Calculated properties

gas-phase ligand exchange TaCp(CO)4 + Al(CH3)3 → Ta(CH3)(CO)4 + Al(CH3)2Cp by ωB97X-D3(BJ) => Ta-C distance (reacting bond in the first reactant) 2.39 Å, Ta-C Mayer bond order (reacting bond in the first reactant) 1.89, Hirshfeld charge on the Ta in the first reactant 0.17 e, Al-C distance (reacting bond in the second reactant) 1.96 Å, Al-C Mayer bond order (reacting bond in the second reactant) 1.05, Hirshfeld charge on the Al in the second reactant 0.59 e